monolayer WSe2, recoil ejection of Se from the surface, kick 25° from the outward normal at a random open azimuth to the Se atom, which has 3 Se-W bonds to the surface and is outermost, 1.51 nm² cell at 0 K, one trajectory after a recoil of 6.472 eV / r²SCAN molecular dynamics / backward pull on the Se atom 244.56 fs into the trajectory 0.13 eV/Å